Simulation summary

| Compound | Case | Theory | Remark | Bader charge on the reacting Pt atom in the transition state [e] | Bader charge on the reacting Co atom in the transition state [e] | Bader charge on the reacting C atom in the transition state [e] |
|---|---|---|---|---|---|---|
| clean (111) surface of Pt | reaction CCTBA → CO* + C11H10Co2O5* (dissociative adsorption), lateral cell area of 1.07 nm² | r2SCAN+rVV10 | its electronic state is in doubt | 0.04 | 0.61 | 1.03 |